Simulation summary

r²SCAN gives a (11-20)-oriented surface of rhombohedral BaCs₄I₆ (space group R-3c) a surface formation energy of 0.10 J/m². r²SCAN predicts that a (102)-oriented surface of tetragonal Pd₂FeMn (space group P4/mmm) has a surface formation energy of 1.61 J/m². r²SCAN predicts that a (0001)-oriented surface of trigonal ZnCr₂ (space group P-3m1) has a surface formation energy of 1.85 J/m². r²SCAN+rVV10 gives a (301)-oriented surface of tetragonal PCl₅ (space group P4/nmm) (remark: perhaps lowered by a distortion) a surface formation energy of 0.20 J/m². r²SCAN predicts that the (10-13) surface of Li2NiMo3N6 (space group P63/mcm) has a surface formation energy of 1.72 J/m². r²SCAN gives the (210) surface of Mn3IrSi (space group P213) a surface formation energy of 1.85 J/m². r²SCAN gives a (100)-oriented surface of orthorhombic CaLiAs (space group Pnma) a surface formation energy of 0.89 J/m². r²SCAN+D3 predicts that a (001)-oriented surface of tetragonal Co₂Nb (space group I4/mmm) has a surface formation energy of 2.79 J/m². r²SCAN gives a (01-12)-oriented surface of trigonal AlCrV (space group P-3m1) a surface formation energy of 2.14 J/m². r²SCAN predicts that a (301)-oriented surface of tetragonal ZnLiAsSe₄ (space group I-4) has a surface formation energy of 0.29 J/m². r²SCAN gives the (211) surface of RuWO4 (space group P-421m) (remark: may be polar) a surface formation energy of 1.43 J/m². r²SCAN+rVV10 gives a (110)-oriented surface of cubic PtMgTe (space group F-43m) a surface formation energy of 0.82 J/m².